* H–Si(100)(2×1) with one Si–H bond per dimer atom, C atom (in C4F5; bonded to 2 F and C; 3.4 Å above the adsorbate-free surface's top heavy atom) of reacted hexafluorobutadiene (split into C4F5 (on Si) and F (on Si)), coverage 0.85 per nm²: r2SCAN ΔSCF on r2SCAN+rVV10 geometries (remark: not checked against measurements; other products may be lower; less sure, as electrons probably drifted into a level that the hole pulls down) core-level C 1s binding-energy shift (relative to C bonded to 2 F and C in gaseous C4F6) -2.32 eV, final-state (screening) part of the C 1s shift (relative to C bonded to 2 F and C in gaseous C4F6) -1.59 eV
* (10-14)-oriented NiCl2 surface, ligand transfer Cl* + HCOOH → HCOO* + HCl, which hands HCOO to a top Ni atom (originally bonded to 5 Cl), 1.44 nm² cell: rev-vdW-DF2//r2SCAN+rVV10 (remark: r2SCAN+rVV10 missed its lab check on barriers; a lower path may exist) activation barrier (from the adsorbed state) 1.15 eV, transition-state energy (relative to the separated reactants) 0.32 eV, reverse barrier (from the adsorbed products) 0.02 eV, overall barrier (largest rise from any state to a later one, desorption included) 1.32 eV
* amorphous InGaZnO_x (In/Ga/Zn molar ratio 3/2/1), O vacancy (charge +1; the missing O was bonded to 1 In, 1 Ga and 2 Zn; nearest metals Ga at 1.9 Å, Zn at 2.2 Å, Zn at 2.2 Å, In at 2.4 Å and In at 3.5 Å): LAK on r2SCAN geometries (remark: not checked against measurements; a learned potential made the glass; it may ionize in a larger cell; this form is never the stable one in HSE06) standard deviation of the whole ESR pattern from In, Ga and H hyperfine splittings 52.8 mT, standard deviation of the whole ESR pattern from In, Ga and H hyperfine splittings (without the nucleus that adds most) 16.0 mT, participation ratio of the spin (as a share of a cell of about 170 atoms) 0.043
* structurally rearranged amorphous SiO2 carrying free OH groups after adsorbing 5.5 HCl molecules per square nanometer, 1.45 nm² cell: r2SCAN+rVV10 (remark: a rebuilt layer, which a real surface needn't reach; from a provisional projection; one patch of a glass that a learned potential made) mean ICOHP of the intact back bonds to O before the modification (surface Si bonded to 1 Cl of the added atoms) -8.73 eV, mean ICOHP of the intact back bonds to O after the modification (surface Si bonded to 1 Cl of the added atoms) -8.82 eV